We ran r2SCAN+rVV10 on a single Co adatom on Cl-covered Cu(111) (θ_Cl = 0.25 ML) (remark: the added element's arrangement is assumed) and found that its shortest adatom–Cl bond length at the global-minimum site is 2.16 Å, its elevation above the unadsorbed surface's outermost atom at the energetically lowest site is 0.14 Å, its Bader charge at the most stable site is 0.72 e and its unsigned Hirshfeld spin moment of the adatom in its ground-state adsorption site is 2.03 μ_B.